{"compound": "low-density amorphous InGaZnO4 (5.24 g/cm³)", "system": "In atom (neighbours O at 2.09, 2.10, 2.15, 2.18 and 2.22 Å; nearest metal Zn at 3.21 Å; 3.49 Å from the defect) at an O vacancy holding one H (charge 0; as H on metal; the missing O was bonded to 2 In and 1 Zn; nearest metals In at 1.8 Å, In at 1.9 Å, Zn at 2.2 Å, Zn at 2.5 Å and In at 3.5 Å)", "method": "r²SCAN", "remark": "a learned potential made the glass; this form is never the stable one in HSE06", "s-projected atomic spin population (PAW sphere) [electrons]": 0.002, "n_p↑ − n_p↓ within the atomic PAW sphere [electrons]": 0.000, "d component of the site-projected spin magnetisation (PAW sphere) [electrons]": 0.000}
{"compound": "amorphous SiO2 with 4.1 OH per nm²", "system": "reaction Mo(CO)6 → Mo(CO)5* + CO at a full inhibitor layer of trimethoxy(phenyl)silane (bound by SiPh(OMe)3 + H* → SiC8H11O2* + CH4O; 2.1 per nm²), 1.45 nm² cell", "method": "optB88-vdW//r2SCAN+rVV10", "remark": "not checked against measurements; one patch of a glass that a learned potential made; the slab has a lower form", "energy of the adsorbed products relative to the separated reactants [eV]": 1.10, "overall reaction energy, separated reactants to separated products [eV]": 0.55}